Computed values

When the band of the rock of CH3 bonded to N (the 2nd highest in wavenumber of 3 such; 3 modes per cell) at the reacting site after the step Ge-H* + Hf(NMe2)4 → Ge-Hf(NMe2)3* + HNMe2 on Ge(111):H with one H on every atop site (lateral cell size 1.2 nm²) is calculated with rev-vdW-DF2 (remark: not checked against measurements; the product may have lower forms), the absolute IR intensity A per cell (E-field perpendicular to the surface) is 5.9 km/mol.

We ran HSE06 on r²SCAN geometries on GaSb (F-43m) with Sn on 6.25% of the Ga sites (1.1×10²¹ cm⁻³) (periodic array of neutral dopants, at the undoped r2SCAN+rVV10 lattice, no spin-orbit coupling) (remark: this method missed its lab check; the sampled k-points may miss some valleys) and found that its EF − E_VBM is 1.376 eV, its upward shift of the absorption onset energy is 0.586 eV, its optical effective mass of the conduction electrons is 0.199 m_0 and its bare plasma energy is 2.76 eV.

We ran HSE06 on r²SCAN geometries on an O atom (bonded to 2 Ga and 1 Zn; 2.79 Å from the defect) at an O vacancy holding one H (charge +1; as H on metal; the missing O was bonded to 3 Ga; nearest metals Ga at 1.6 Å, Ga at 1.9 Å, Ga at 3.0 Å, Ga at 3.2 Å and Ga at 3.6 Å) in a-GaZnO (Ga:Zn = 5:1) (remark: such values missed their lab check; a learned potential made the glass; includes a lasting rearrangement of the glass) and found that its oxygen-17 quadrupolar coupling C_Q is -6.31 MHz.

When SiF4 adsorption on Si0.5Ge0.5(100), each dimer OH-terminated at Si and H-terminated at Ge, in an alternating (zigzag) arrangement along the row (non-dissociative adsorption, θ = 0.82 nm⁻²) is calculated with HSE06-D3//r²SCAN+rVV10 (remark: not checked against measurements; one random arrangement of the alloy), the adsorption energy E_ads (negative = exothermic) is -0.42 eV.

We ran DD-RSH-CAM on Cu on Ge's site in α-quartz GeO2 (space group P3121) (remark: a further charge may be stable; this method missed its lab check) and found that its lowest thermodynamically stable charge state is -2 e.

When interstitial H near the SiO2 interfaces with the +c and −c polar faces of 4H-SiC (interface model 3) (3.1 Å deep in amorphous SiO2, counted from interface 1 (Si face (0001) of 4H-SiC), coordinated by 1 O at charge +1, by 1 Si at charge -1) is calculated with hybrid DFT (HSE06) (remark: one site in one model; shallow levels aren't counted; its depth differs with its charge), the q(EF = E_VBM), 4H-SiC is 1 e and the most stable charge state when EF lies at the CBM of 4H-SiC is -1 e.

We ran DFT (r2SCAN) on Fe diffusing interstitially in NiSi2 (nickel disilicide) (space group Fm-3m) and found that its q_Bader(Fe) at the transition state is -0.07 e, its μ(Fe) at the transition state is 2.03 Bohr magnetons, its V_rel (saddle point) is 13.7 Å^3, its d_min(Fe-Si) at the TS is 2.19 angstrom and its d_min(Fe-Ni) at the TS is 2.39 angstrom.

When an ordered monolayer of the silanetriol C8H20O3Si (O-H* + R-Si(OH)3 → O-Si(OH)2R* + H2O, R = octyl) on hydroxylated m-HfO2(-111) surface, 2.3 terminal OH groups and 2.3 bridging OH groups per nm² is calculated with BEEF-vdW on rev-vdW-DF2 geometries (remark: this kind of calculation missed its lab check; the silanes aren't cross-linked; at one density or more, protons moved, so the layer isn't quite the equation's product; at one density or more, includes a rearrangement of the surface), the grafting density σ with the lower energy per molecule (tested at 2.29 and 4.58) is 2.29 molecules/nm².

When an O atom (of a hydroxyl; neighbours Ga at 2.05 Å (which has 6 O), Ga at 2.12 Å (5 O), In at 2.25 Å (5 O); H at 0.972 Å; 0.97 Å from the defect) at an O vacancy holding two H (charge +2; as one H on metal and a hydroxyl; the missing O was bonded to 2 In and 2 Ga; nearest metals Ga at 1.9 Å, Ga at 2.4 Å, In at 2.5 Å, In at 3.0 Å and In at 3.4 Å) in a-In–Ga–Zn–O with cation ratio In:Ga:Zn = 2:3:1 is calculated with HSE06 ΔSCF on r²SCAN geometries (remark: a learned potential made the glass; without the cell's charged background, about 0.2 eV higher per unit of positive charge), the core-electron binding energy shift ΔCEBE of O 1s from the O mean in the defect-free film is 1.46 eV.

When an ordered monolayer of the carboxylic acid C13H26O2 (R-COOH → RCOO* + H*, R = dodecyl, H* on a surface anion) on bare tetragonal SrTiO3(001), SrO-ended is calculated with rev-vdW-DF2 (remark: this kind of calculation missed its lab check; at one density or more, includes a rearrangement of the surface), the grafting density σ with the lower energy per molecule (tested at 3.3 and 4.95) is 3.30 molecules/nm².

We ran r²SCAN+rVV10 on rescaled r²SCAN geometries on the V_Si–F complex in IrSi (iridium monosilicide) (space group Pnma) (F coordinated by 4 Ir) (remark: not checked against measurements) and found that its vacancy trapping energy of interstitial fluorine neglecting zero-point energy (positive when trapping is favorable) is 2.29 eV and its trapping energy of interstitial fluorine at the vacancy (positive if trapping is favourable, including r2SCAN zero-point energy) is 2.32 eV.

We ran LAK on r²SCAN geometries on an O atom (bonded to 2 In and 1 Zn; 2.78 Å from the defect) at two interstitial H from a split H2 (charge 0; as one H on metal and a hydroxyl; the metals nearest to either H are Zn at 1.7 Å, In at 2.1 Å, Zn at 2.5 Å, Zn at 2.5 Å and In at 2.7 Å) in a-InGaZnO4 obtained at a quenching rate of 270 K ps⁻¹ (remark: such values missed their lab check; a learned potential made the glass) and found that its oxygen-17 quadrupolar coupling C_Q is 4.23 MHz.